{"compound": "reaction Mo((CH3)3CN)2Cl2(g) + 1/5 H2O(g) → Mo(s) + 2 CH3C(CH3)NH(g) + 3/5 CH3CCH(g) + 1/5 CO(g) + 2 HCl(g)", "method": "ωB97M-V with measured sublimation enthalpies", "remark": "this method missed its lab check", "reaction enthalpy at 298 K [eV]": 2.41}
{"compound": "reaction Ru(CH2CHCHCH2)(PhEt)(g) + 14/5 N2H4(g) → Ru(s) + 4/5 PhEt(g) + 28/5 HCN(g) + 34/5 H2(g)", "system": "PhEt: ethylbenzene", "method": "ωB97M(2) with measured sublimation enthalpies", "remark": "the same calculation in ωB97M-V missed its lab check", "reaction enthalpy at 298 K [eV]": 3.68}